Calculated properties

tetragonal FeIr3Ga2(101) surface in #123, 8.5 Å thick layer by optB88-vdW -> density of states within about 0.2 eV of the Fermi level 0.647 states/eV per atom, spin polarisation near the Fermi level -26.13 %, largest spin moment on one atom 3.022 μB
ThCr2Si2-type GdIr2Si2(100) surface, 6.1 Å thick layer by HSE06 (remark: not the ground state) -> density of states within about 0.2 eV of the Fermi level 0.363 states/eV per atom, spin polarisation near the Fermi level 12.13 %, largest spin moment on one atom 7.175 μB